[DFT-r2SCAN] Σ65 (970)[001] symmetric tilt grain boundary in bcc Ta (remark: not checked against measurements): bulk cleavage energy on the grain boundary planes = 5.32 J m-2
[DFT-r2SCAN] Σ3 [1-10] (110)/(114) asymmetrical tilt grain boundary in diamond-structure germanium (remark: not checked against measurements): bulk cleavage energy on the grain boundary planes = 2.56 J m-2